First-principles data

In2AlGaSb4 in Pm, monoclinic, superlattice with a 2 + 2 repeat
functional: r²SCAN
mean distance from Ga to its 4 nearest neighbours: 2.703 Å
mean distance from Al to its 4 nearest neighbours: 2.712 Å